Task: estimate the r2SCAN+rVV10 result for La6SnGe2Te3 in C2/m.
Answer: minimum lanthanum–germanium bond distance d_min 3.08 Å, minimum lanthanum–tin bond distance d_min 3.19 Å and minimum lanthanum–tellurium bond distance d_min 3.26 Å